With r2SCAN+rVV10, we obtain for SnNpRb2Se4 (P2/m) a hole eff. mass (7° from a) of 0.38 m_e, a b-axis hole effective mass of 1.4 m_e and a hole effective mass at 7° from the c* axis of 3.3 m_e. With r²SCAN, we obtain for Ca2PO3N (Pnma) a b-axis hole effective mass of 0.83 m_e, a c-axis hole mass m_h,c of 1.1 m_e and a hole effective mass along the a axis of 11 m_e. With r²SCAN, we obtain for In2MgBiO6 (R3) an in-plane (ab) hole effective mass of 7.5 m_e and a c-axis hole mass m_h,c of 31 m_e. Calculations on SnY2K2S6 (C2/m) with r2SCAN+rVV10 yield a b-axis hole effective mass of 0.59 m_e, a hole effective mass along the a axis of 1.6 m_e and an out-of-plane hole effective mass (⊥ ab) of 23 m_e. With r2SCAN+rVV10, we obtain for InNH3F3 (Aem2) a hole effective mass along the a axis of 4.3 m_e, a b-axis hole effective mass of 4.9 m_e and a c-axis hole mass m_h,c of 20 m_e. With r2SCAN+rVV10, we obtain for C14H8Cu2N6O (C2/c) a c-axis hole mass m_h,c of 1.5 m_e, a b-axis hole effective mass of 15 m_e and a hole effective mass perpendicular to the bc plane of 42 m_e. With r²SCAN, we obtain for CsIrS2O8 (C2/m) a b-axis hole effective mass of 1.1 m_e and a c-axis hole mass m_h,c of 10 m_e. With r2SCAN+U, we obtain for BiMnO5As (P-1) a m_h* (12° from b*) of 15 m_e. With r²SCAN, we obtain for K2HAsO4·6H2O (Cc) a hole effective mass along the a axis of 21 m_e and a b-axis hole effective mass of 28 m_e. Calculations on AgTl2Br2Cl (Cmc2_1) with r2SCAN+rVV10 yield a b-axis hole effective mass of 1.4 m_e, a c-axis hole mass m_h,c of 1.9 m_e and a hole effective mass along the a axis of 2.3 m_e. With r2SCAN+rVV10, we obtain for CdN2H6Br2 (C2/m) a hole effective mass at 7° from [101] of 1.6 m_e, a hole effective mass at 31° from [10−1] of 2.2 m_e and a b-axis hole effective mass of 2.2 m_e. Calculations on CsCuBrCl (Cmcm) with r2SCAN+rVV10 yield a c-axis hole mass m_h,c of 1.7 m_e and a hole effective mass along the a axis of 3.9 m_e.